{"compound": "15R-SZn", "space_group": "R3m", "system": "self-trapped electron polaron", "method": "r²SCAN", "remark": "no self-trapped carrier was found", "self-trapping energy EST [eV]": 0.00}
{"compound": "BiInS3", "space_group": "Pnma", "system": "Pb_Bi defect", "method": "HSE", "ε(0/+1) − Ev [eV]": 0.27, "Ec − ε(0/+1) [eV]": 1.90, "ε(-1/0) − Ev [eV]": 0.38, "Ec − ε(-1/0) [eV]": 1.80}
{"compound": "ordered AgIn0.5Ga0.5TeSe(11-1) surface", "space_group": "C2", "system": "terminated by Te over Ga, from the bulk band edges", "method": "r²SCAN+rVV10", "electron affinity χ [eV]": 4.8}
{"compound": "stannite Ag2CdS4Sn", "system": "self-trapped electron polaron", "method": "r²SCAN+rVV10", "remark": "no self-trapped carrier was found", "self-trapping energy EST [eV]": 0.00}
{"compound": "CrTa2O6", "space_group": "P42/mnm", "system": "(001) surface, ending in half a plane of CrO2 over TaO2", "method": "r²SCAN", "electron work function [eV]": 4.2}
{"compound": "Mg14CdZnO16", "space_group": "Pmmm", "system": "(100) surface, ending in Mg6CdZnO8 over Mg8O8, from the bulk band edges", "method": "r²SCAN", "electron affinity χ [eV]": 0.8}
{"compound": "N12P6SZn4", "space_group": "I-43m", "system": "As_S defect", "method": "r²SCAN with HSE06 band edges", "full width at half maximum of the emission band at 300 K for electron capture at charge 0 [eV]": 0.52}
{"compound": "ordered Ge0.75Si0.25(001) surface", "space_group": "P-4m2", "system": "terminated by Ge over Ge and Si, from the bulk band edges", "method": "HSE", "electron affinity χ [eV]": 3.9}
{"compound": "AgBiCr2O8", "space_group": "I-4", "system": "Vac_Ag defect", "method": "HSE", "remark": "further charges may be stable; By its imaginary polar vibration the perfect crystal would distort at 0 K, and these numbers are for the undistorted form", "ε(-1/+1) − Ev [eV]": 0.64, "Ec − ε(-1/+1) [eV]": 1.90}
{"compound": "Sc1.5Lu0.5O3", "space_group": "Ia-3", "system": "random alloy", "method": "HSE", "computed band gap Eg [eV]": 5.8}
{"compound": "diamond cubic Si", "system": "F_i–Bi_Si complex", "method": "r²SCAN", "ε(0/+2) − Ev [eV]": -0.12}
{"compound": "Nb4S8V(10-10) surface", "space_group": "P63/mmc", "system": "terminated by half a plane of Nb over 2 S", "method": "r²SCAN", "shift of the outer Nb atoms toward the vacuum, relative to the slab midplane [angstrom]": -0.25}